[HSEsol] Au3AsSe4 [P-43m]: calculated E_gap = 0.00 eV
[DD-PBE0] BaSrSTe [R3m, No. 160]: calculated E_gap = 2.77 eV
[HSE06] RuPt [Pm-3m, No. 221]: calculated E_gap = 0.00 eV
[HISS] Rb3WO3F3 [R3, No. 146]: calculated E_gap = 7.13 eV
[LDA] Sb3O4I [P4/mmm, No. 123]: calculated E_gap = 0.48 eV
[LDA] MgCdZnS3 [R3m, No. 160], +1% uniaxial strain along [11-20]: calculated E_gap = 1.52 eV
[HSE06] RbAg2YCl6 [R-3]: calculated E_gap = 4.70 eV
[r2SCAN] Sc2TiO5 [Cmc21, No. 36]: calculated E_gap = 3.74 eV
[HSE06] Na3LiZr2Se6 [C2/m, No. 12]: calculated E_gap = 2.11 eV
[r2SCAN+SOC] GeSi6C [R3m, No. 160], +1.6% uniaxial strain along [1-100]: calculated E_gap = 0.00 eV
[SOGGA] Y2NiAg [Amm2, No. 38]: calculated E_gap = 0.00 eV
[HISS] Zn2HfO4 [Imma]: calculated E_gap = 4.91 eV